Computed values

PBE gives Cd2SeTe [R3m, No. 160] a lowest zone-centre optic mode frequency (negative when imaginary) of 32.04 cm⁻¹.

PET-OMat-S (machine-learned potential) gives PdNi3Ge4 [Pm] a shear modulus (VRH average) of 47.86 GPa and a Hill-averaged Young's modulus of 127.8 GPa.

revTPSS predicts that cubic tungsten trioxide (biaxially strained by +2% in the (110) plane) has an E(ε) − E(0) of 14.38 meV atom⁻¹ and an average in-plane stress (tensile positive) of 8.272 GPa.

PBE predicts that Rb7VAs4 [Pmn21, No. 31] has a magnetic moment per atom of 0.00 Bohr magnetons per atom.

PBE+D3(BJ) gives AlB5P6 [Amm2, No. 38] an a of 6.824 Å, a unit-cell edge length b of 3.283 Å, a cell parameter along the c axis of 17.51 Å, a mass density of 2.259 g/cm3 and an average nearest-neighbour interatomic distance of 1.884 Å.

MACE-MPA-0 (machine-learned potential) predicts that HfTi3Si4 [Pm, No. 6] (-2.4% [001] uniaxial strain) has an E(ε) − E(0) of 3.985 meV atom⁻¹ and a tension-positive uniaxial stress of -3.466 GPa.

PBEsol gives TaCo2Al [P4/mmm] (spins alternating (001) planes) an a of 4.213 Å, a cell parameter along the c axis of 2.858 Å, a mass density of 10.66 g/cm3 and an average nearest-neighbour interatomic distance of 2.546 Å.

PBE+D3(BJ) predicts that Hf4SSe6Te [Pm, No. 6] has a calculated band gap of 0.00 eV.

PET-OMAD-S (machine-learned potential) gives MgBi [P-6m2] (-1% biaxial strain in the (0001) plane) an E(ε) − E(0) of 0.398 meV atom⁻¹ and an average in-plane stress (tensile positive) of -0.220 GPa.

SCAN gives HfGeTi2O8 [Pmm2, No. 25] (biaxially strained by -1% in the (001) plane) a calculated direct band gap of 2.959 eV.

PET-OMAD-S (machine-learned potential) predicts that zirconium diselenide [Fm-3m, No. 225] has a lowest zone-centre optic mode frequency (negative when imaginary) of 111.5 cm⁻¹.

PBEsol gives CdZnC4N4S4 [I-4, No. 82] (biaxially strained by +2.4% in the (001) plane) a calculated direct band gap of 3.698 eV.

HSE06@PBE gives Pb3S2Se [P-3m1, No. 164] (+1.5% [11-20] uniaxial strain, lateral dimensions fixed) a calculated band gap of 0.61 eV.

PBEsol predicts that CdZnCl4 [I-4, No. 82] (-1.5% (100) biaxial strain, out-of-plane dimension fixed) has a directional harmonic mean hole mass ⟨1/m_h*⟩⁻¹ of 1.111 m_0.

SevenNet-l3i5+D3(BJ) (machine-learned potential) predicts that La2ScAlO6 [R-3, No. 148] (biaxially strained by +1.6% in the (0001) plane) has an E(ε) − E(0) of 6.929 meV atom⁻¹ and an average in-plane stress (tensile positive) of 5.662 GPa.

HSE06 predicts that MgCoO2 [Pmn21] (remark: not the ground state) has a calculated band gap of 2.67 eV.

SCAN gives strontium gallium tantalate [I4/m, No. 87] (-3% [001] uniaxial strain) a calculated direct band gap of 4.550 eV.

PBEsol gives W3Ta3PtAg [Pmmm, No. 47] (biaxially strained by -1.5% in the (001) plane) a volume of 16.1 Å³ per atom.

mBJ gives Mg2HfGeO6 [R3, No. 146] (remark: doubtful) a directional harmonic mean hole mass ⟨1/m_h*⟩⁻¹ of 2.086 m_0.

PBEsol predicts that a 2D sheet of tin disulfide has a VBM depth below vacuum of 6.83 eV.

PBE predicts that HfZr3O8 [Pmm2, No. 25] (biaxially strained by +0.5% in the (010) plane) has a volume of 11.6 Å³ per atom.

revPBE+D3 predicts that zinc-blende cadmium sulfide [F-43m, No. 216] (+1.5% [111] uniaxial strain, lateral dimensions fixed) has an E(ε) − E(0) of 1.717 meV atom⁻¹ and a tension-positive uniaxial stress of 1.419 GPa.

SevenNet-0+D3(BJ) (machine-learned potential) predicts that SnPbHf2O6 [Amm2] has a volume of 14.3 Å³ per atom.

HSE06 predicts that Al2PAs [F-43m, No. 216] has a calculated band gap of 2.11 eV.